First-principles data

Within PBEsol on r²SCAN+rVV10 geometries, an unsupported (101) nanosheet comprising 8 cationic layers of orthorhombic Pca21-ZrO<sub>2</sub> (polar along c, each face carrying 1 H<sub>2</sub>O per 37 Å² surface cell) (remark: not checked against measurements; it may have no barrier to the lower form; sensitive to the arrangement of H; only metastable) is found to have a difference in vacuum energy level, positively poled face minus negatively poled face of -1.86 eV.
Within r²SCAN+rVV10, an unsupported (001) nanosheet comprising 8 cationic layers of orthorhombic Pca21-HfO<sub>2</sub> (polar direction c, 26 Å² surface cell with 1 H⁺ attached to the negative face and 1 OH⁻ to the positive face) (remark: not checked against measurements; sensitive to the arrangement of H) is found to have a difference in vacuum energy level, positively poled face minus negatively poled face of 0.27 eV.
an unsupported (001) nanosheet comprising 4 cationic layers of orthorhombic Pca21-Hf<sub>0.5</sub>Zr<sub>0.5</sub>O<sub>2</sub> (polar c axis, layer-by-layer Hf/Zr ordering, OH⁻ and H⁺ adsorbed on the positive and negative faces respectively, each at 1 per 26 Å²) was studied in PBEsol on r²SCAN+rVV10 geometries (remark: not checked against measurements; sensitive to the arrangement of H), where its difference in vacuum energy level, positively poled face minus negatively poled face equals 0.09 eV.